Computed values

Au3Ag (P63/mmc, no. 194), (0001) surface, film thickness 9.6 Å / DFT-r2SCAN / γ_surf 0.9 J m-2
Fe4Pt4Ni (I4/mmm), (100) surface, 4.0 Å film / MACE-MPA-0 (machine-learned potential) / γ_surf 2.1 J m-2